SiHF3 (space group Cmc21) was studied in HSE06+BSE, where its exciton binding energy (lowest direct state) equals 3.337 eV, its first bright exciton energy EX equals 6.904 eV and its index of refraction n at a wavelength of 589 nm accounting for electron-hole attraction equals 1.401. Within HSE06, TaW3Mo4 (space group Pmmm) (remark: without LO-TO splitting) is found to have an ω_max(Γ) of 274 cm-1. SnHg3S4 (space group P-43m) was studied in PBEsol, where its lowest optical-branch frequency at the BZ center (negative for an imaginary mode) equals 19.19 cm-1 and its ne − no equals 0.000. SnSi2Ge3 (space group P3m1) ((0001) plane strained biaxially by -1%) was studied in r2SCAN, where its density of states within about 0.2 eV of the Fermi energy equals 0.043 states/eV per atom, its strain-induced change in total energy equals 2.733 meV per atom and its average in-plane stress (σxx + σyy)/2 (tensile > 0) equals -1.739 GPa. In3GaAlSb5 (space group R3m) was studied in HSE06, where its computed energy gap equals 0.29 eV. Al4ZnGa (space group P4/mmm) was studied in SevenNet-0 (machine-learned potential), where its cell volume per atom equals 16.6 Å³/atom. Within PBEsol, Ca4Al3GaAs4O4 (space group P1) is found to have a S-wave velocity of the polycrystalline material of 2.180 km/s and a Debye temperature ΘD from the average sound velocity of 273.9 K. Na2LiPO4 (space group I-42m) was studied in PBEsol, where its stiffness matrix element C13 equals 48.48 GPa, its stiffness matrix element C33 equals 129.5 GPa, its stiffness matrix element C44 equals 18.64 GPa, its Hill-averaged Poisson ratio equals 0.336, its longitudinal sound velocity vl (polycrystalline) equals 5.900 km/s and its S-wave velocity of the polycrystalline material equals 2.933 km/s. BaPdO3 (space group P6322) was studied in PBEsol+DMFT, where its maximum dynamically screened moment of a d shell in the paramagnetic state equals 0.051 Bohr magnetons and its max. instantaneous d moment equals 1.109 Bohr magnetons. Within MACE-MPA-0+D3(BJ) (machine-learned potential), AlPSe3 (space group C2/m) is found to have a cell volume per atom of 25.5 Å³/atom. Zr2AgZn6 (space group P6/mmm) was studied in SCAN (remark: doubtful: it includes the strain energy of another functional's geometry), where its enthalpy of formation equals -0.23 eV/atom. In2GeTe (space group I-42d) (+1.6% (001) biaxial strain, out-of-plane dimension fixed) was studied in r2SCAN, where its strain-induced change in total energy equals 4.811 meV per atom and its average in-plane stress (σxx + σyy)/2 (tensile > 0) equals 1.402 GPa.